Calculations on a (110)-oriented tetragonal intermetallic RuRhCo surface (I4mm, #107) (film 9.3 angstroms in thickness) with GGA-PBEsol (remark: doubtful) yield a mean nearest-neighbour (NN) spacing of 2.464 angstrom, a z_max − z_min of the slab's atomic positions of 7.387 angstrom and a minimum interatomic distance of 2.406 angstrom. With SevenNet-l3i5 (machine-learned potential), we obtain for the neutral nitrogen interstitial in orthorhombic intermetallic CaAu2 (Imma, #74) (24-atom host supercell, Ca-rich regime) a defect formation enthalpy ΔHf of 1.6 eV. Calculations on potassium incorporated on the barium sublattice in rhombohedral sodium barium ruthenium oxide NaBa3RuO6 (R-3c, #167) (on 1 of 12 sublattice sites) with GGA-PBEsol (remark: not the ground state) yield a substitution energy E_sub of 3.1 eV. With OFR2, we obtain for the neutral hydrogen interstitial in monoclinic ordered Hg0.2Zn0.8Se0.4Te0.6 (Cm, #8) (30-atom supercell, referenced to the pure elements) (remark: doubtful: it includes the strain energy of another functional's geometry) a defect formation enthalpy ΔHf of 1.4 eV.